| Formula | Space group | Case | Theory | Remark | Result | experimental value |
|---|---|---|---|---|---|---|
| cubic Mg4Ir3RhPt4Zn4 | No. 215 | - | SCAN+rVV10 | - | DOS near EF (about ±0.4 eV) 0.292 states/eV per atom | - |
| tetragonal NpSn3 | No. 123 | - | DFT-HSE06 | - | DOS near EF (about ±0.4 eV) 0.431 states/eV per atom; largest single-site spin moment (m_max) 3.866 μ_B | NpSn3 (AuCu3 type, Pm-3m): ordered moment 0.3 μB (for Np, Mössbauer resonance) |
| trigonal Si9C7 | No. 156 | lattice parameters set to Ge9C7 values | DFT-HSE06 | doubtful: a control may not isolate what it is meant to, or may not be quite as described | DOS near EF (about ±0.4 eV) 0.141 states/eV per atom | - |
| monoclinic Au8Zn2Al | No. 12 | - | SOGGA11 | - | DOS near EF (about ±0.4 eV) 0.275 states/eV per atom | - |
| rhombohedral ZrPtNi3Pd | No. 160 | - | BEEF-vdW | - | DOS near EF (about ±0.4 eV) 1.046 states/eV per atom | - |
| L10 PtMn | - | - | HSE03 | doubtful: the run may have ended in a false, metastable or unconverged electronic or spin state | DOS near EF (about ±0.4 eV) 0.283 states/eV per atom | - |
| RhZn13 | C2/m | - | DFT-HSE06 | - | DOS near EF (about ±0.4 eV) 0.170 states/eV per atom | - |
| monoclinic SrFeRhAs2 | No. 5 | - | DFT (LDA) | - | DOS near EF (about ±0.4 eV) 0.540 states/eV per atom | - |
| trigonal W2Co8NiGa | No. 156 | - | DFT-r2SCAN | - | DOS near EF (about ±0.4 eV) 0.902 states/eV per atom; electron spin polarization in an energy window around EF -46.75 %; largest single-site spin moment (m_max) 1.903 μ_B | - |
| tetragonal TaNbZn4Tl2 | No. 123 | (110) biaxial strain, ε∥ = +1%, ε⊥ = 0 | DFT-r2SCAN | - | DOS near EF (about ±0.4 eV) 0.271 states/eV per atom; E_strain 2.773 meV atom⁻¹; avg. in-plane stress (+ = tension) 2.733 GPa | - |
| CoPd3In2 | Cm | on the lattice of CoCu3In2 | DFT-HSE06 | - | DOS near EF (about ±0.4 eV) 0.280 states/eV per atom; electron spin polarization in an energy window around EF -2.84 %; largest single-site spin moment (m_max) 1.905 μ_B | - |
| HfZr5N6 | P-62m | on the lattice of HfZr5O6 | r2SCAN+D3(BJ) | - | DOS near EF (about ±0.4 eV) 0.438 states/eV per atom | - |
| orthorhombic SrLaCd2Si2 | No. 51 | - | r2SCAN+rVV10 | - | DOS near EF (about ±0.4 eV) 0.500 states/eV per atom | - |
| tetragonal ZrNbW4Cr2N4 | No. 107 | - | DFT (LDA) | - | DOS near EF (about ±0.4 eV) 0.365 states/eV per atom | - |
| monoclinic In6S2Te7 | No. 12 | - | DFT (LDA) | doubtful: it relaxed to a cell whose proportions differ from the given one's by over 8% | DOS near EF (about ±0.4 eV) 0.320 states/eV per atom | - |
| monoclinic Cu4PbSiS4Se2 | No. 8 | -3.6% (001) biaxial strain | LDA (VWN) | - | DOS near EF (about ±0.4 eV) 0.336 states/eV per atom | - |
| Pt6Te5S | R32 | - | DFT-PBEsol | - | DOS near EF (about ±0.4 eV) 0.553 states/eV per atom | - |
| orthorhombic Sc3Hf2TaCo6 | No. 65 | - | DFT-PBEsol | - | DOS near EF (about ±0.4 eV) 0.823 states/eV per atom; electron spin polarization in an energy window around EF 2.88 %; shear modulus (VRH average) 58.24 GPa; Hill Young's modulus EH 153.6 GPa; largest single-site spin moment (m_max) 0.649 μ_B; VRH Poisson's ratio 0.319 | - |
| orthorhombic CoFeBi2O8 | No. 65 | - | DFT-PBEsol | - | DOS near EF (about ±0.4 eV) 0.480 states/eV per atom; electron spin polarization in an energy window around EF -46.58 %; largest single-site spin moment (m_max) 1.970 μ_B | - |
| IrMn | P4/mmm | - | DFT-PBEsol | - | DOS near EF (about ±0.4 eV) 0.974 states/eV per atom; shear modulus (VRH average) 194.6 GPa; Hill Young's modulus EH 469.4 GPa; largest single-site spin moment (m_max) 2.003 μ_B; VRH Poisson's ratio 0.206; polycrystalline longitudinal elastic wave velocity vl 5.689 km/s | - |
| trigonal NaLiCuF6 | No. 163 | - | WC | - | DOS near EF (about ±0.4 eV) 0.358 states/eV per atom; electron spin polarization in an energy window around EF 75.10 %; largest single-site spin moment (m_max) 0.465 μ_B | - |
| Lu6TaO12 | R-3 | -1% biaxial strain in the (0001) plane | DFT-PBEsol | - | DOS near EF (about ±0.4 eV) 0.459 states/eV per atom; E_strain 2.978 meV atom⁻¹; avg. in-plane stress (+ = tension) -3.512 GPa | - |
| triclinic ScICl | No. 1 | ordered Cm structure | r2SCAN+D3(BJ) | - | DOS near EF (about ±0.4 eV) 0.648 states/eV per atom | - |
| trigonal V3Se4Te2 | No. 156 | magnetic ordering: ferromagnetic | rev-vdW-DF2 | - | DOS near EF (about ±0.4 eV) 0.600 states/eV per atom; electron spin polarization in an energy window around EF -21.81 %; largest single-site spin moment (m_max) 0.897 μ_B | - |